DFT results

non-crystalline In–Ga–Zn oxide with [In]:[Ga]:[Zn] = 2:3:1, H atom (neighbours Ga at 1.62 Å (which has 3 O), Ga at 2.16 Å (5 O); nearest O at 2.55 and 2.60 Å) at an O vacancy holding one H (charge +1; as H on metal; the missing O was bonded to 2 In and 2 Ga; nearest metals Ga at 1.9 Å, Ga at 2.2 Å, In at 2.4 Å, In at 2.4 Å and Zn at 3.5 Å) by r²SCAN (remark: such values missed their lab check, which had only other elements; a learned potential made the glass) → ²H quadrupolar coupling constant (C_Q) 0.069 MHz, asymmetry parameter of the nuclear quadrupole interaction 0.03